Computed values

At the HSE06 hybrid DFT level, intermetallic Hf8CuRuRh2 [#139] shows a theoretical Eg of 0.00 eV.